DFT results

Compound; Space group; System; Functional; Remark; Result
KZn2AlO4; I-42m; -; GGA-PBEsol; doubtful; mh* (harmonic average over directions) 2.546 m₀
trigonal Zn₂HgMgTe₄; P3m1, No. 156; under biaxial strain of -1% in the (0001) plane; GGA-PBEsol; -; computed VBM–CBM gap 0.45 eV
trigonal AlIn₃P₂As₂; P3m1, No. 156; uniaxially strained by -4.5% along [11̄00]; GGA-PBEsol; doubtful: the gap is so narrow that the bands may be crossed or inverted; computed VBM–CBM gap 0.14 eV
monoclinic BaSe₃; C2/m, No. 12; -; GGA-PBEsol; -; lowest zone-center optical phonon frequency (negative if imaginary) -161.9 cm⁻¹
hexagonal TeAsCl; P6₃mc, No. 186; uniaxially strained by +1.2% along [11̄00]; HSE06+D3; -; average strain perpendicular to the loading direction -0.265 %
Ba5Sb2OTe; P4/mmm; on the lattice of Ba5Sb2OSe; MACE-MPA-0 (machine-learned potential); -; lowest zone-center optical phonon frequency (negative if imaginary) 28.85 cm⁻¹
orthorhombic Al₄Ga₂Ba; Cmmm, No. 65; -; GGA-PBEsol; -; bulk modulus B 55 GPa
tetragonal Hg₄SSeTe₂; I4̄2m, No. 121; +2.4% strain along the [110] axis, no transverse cell relaxation; BEEF-vdW; -; "E(ε) − E(0) 3.075 meV atom⁻¹; σ (uniaxial, tension positive) 1.210 GPa"
hexagonal Cd₅Sr; P6/mmm, No. 191; -; r²SCAN; -; cell volume per atom 25.7 Å3/atom
hexagonal SnTe₂; P6₃/mmc, No. 194; -; r²SCAN+rVV10; -; "crystal density 6.696 g/cm^3; mean nearest-neighbour distance 3.074 Å; lattice parameter a 4.217 Å; c-axis lattice parameter 12.04 Å; Sn-site bond length averaged over the 6 nearest neighbours 3.074 Å"
tetragonal In₆Ir; P4/mmm, No. 123; under biaxial strain of -1.5% in the (110) plane; r²SCAN; -; "lattice parameter a 4.606 Å; c-axis lattice parameter 7.876 Å; crystal density 8.763 g/cm^3; mean nearest-neighbour distance 2.888 Å; smallest first-neighbour distance of iridium 2.765 Å; distance from Ir to its farthest first-shell neighbor 2.765 Å"
orthorhombic Al₃SbSe₂; Immm, No. 71; pressure: 0.5 GPa; GGA-PBEsol; -; cell volume per atom 20.6 Å3/atom
hexagonal MnGeN₂; P6₃/mmc, No. 194; with the lattice vectors of CoGeN₂; r²SCAN; without LO-TO splitting; highest Γ-point phonon frequency 845 cm⁻¹
cubic AuCuDy₂; Fm3̄m, No. 225; -; GGA-PBEsol; -; enthalpy of formation -0.49 eV per atom
orthorhombic Pt₂Mn; Immm, No. 71; with the lattice vectors of VPt₂; DFT-LDA; -; magnetization M 1.03 μB/atom
trigonal AlGa₅Sb₄As₂; P3m1, No. 156; -; GGA-PBEsol; -; computed VBM–CBM gap 0.00 eV
tetragonal MgCaCs₂Sb₂; P4̄m2, No. 115; -; PET-MAD-S 1.6 (machine-learned potential); -; bulk modulus B 19 GPa
MoAg; P21/m; -; r²SCAN; -; "λe-ph 0.389; electronic MFP λe (T = 300 K) 7.283 nm"
WSTe; P-3m1; +1.6% biaxial strain in the (0001) plane; LDA (VWN); -; computed direct band gap 1.291 eV
Ga3Al2Bi3Sb2; C2; +2.4% biaxial strain in the (001) plane; BEEF-vdW; without LO-TO splitting; highest Γ-point phonon frequency 268 cm⁻¹
tetragonal Ti₂CuAs₃; P4̄m2, No. 115; -; DFT-LDA; -; cell volume per atom 15.3 Å3/atom
FeSi-type RuSi; P213; -; rVV10; -; lowest zone-center optical phonon frequency (negative if imaginary) 155.3 cm⁻¹
VSiW; I4mm; -; SCAN+rVV10; -; cell volume per atom 13.6 Å3/atom
orthorhombic MgV₅; Cmmm, No. 65; -; r²SCAN; -; density of states N(E) averaged over approximately EF ± 0.2 eV 0.927 states/eV per atom
tetragonal GaPt₂Ag; I4/mmm, No. 139; -; GGA-PBEsol; -; computed VBM–CBM gap 0.00 eV
tetragonal OsSc₂Mg₃; P4/mmm, No. 123; -; GGA-PBEsol; -; cell volume per atom 20.7 Å3/atom
hexagonal Hf₃Si₅; P6̄2m, No. 189; -; MACE-MPA-0 (machine-learned potential); -; "Voigt–Reuss–Hill shear modulus 58.82 GPa; E_VRH 153.7 GPa; C11 176.2 GPa; C12 103.5 GPa; C13 98.85 GPa; C33 244.7 GPa"
hexagonal SrCsCO₃F; P6̄m2, No. 187; -; AFQMC; -; cohesive energy of the solid 5.321 eV per atom
orthorhombic Al₄InPAs₄; Imm2, No. 44; -; MACE-MPA-0 (machine-learned potential); -; cell volume per atom 23.9 Å3/atom
NiAs-type SnIr; -; pressure: 3 GPa; optB86b-vdW; -; computed VBM–CBM gap 0.00 eV
CsRbSrTe2O8; R3m; -; GGA-PBEsol; without LO-TO splitting; highest Γ-point phonon frequency 821 cm⁻¹
monoclinic Mo₃SiGe₅; C2, No. 5; -; GGA-PBEsol; -; bulk modulus B 186 GPa